Calculated properties

| Formula | Symmetry | Method | Result |
|---|---|---|---|
| tetragonal CaLa2CoSn | P4/mmm, tetragonal | r2SCAN | net magnetic moment μ 0.00 μB/atom |
| K2RuBr6 | C2/m | HSE06 | computed bandgap 1.67 eV |
| monoclinic BaMnGaF7 | C2/c, monoclinic | r2SCAN+U | bulk modulus B0 71 GPa |
| EuSn | Cmcm | r2SCAN | 5p-projected electron count per Sn site in the occupied bands 2.8; EF-referenced center of mass of the occupied Sn 5p partial DOS -2.04 eV |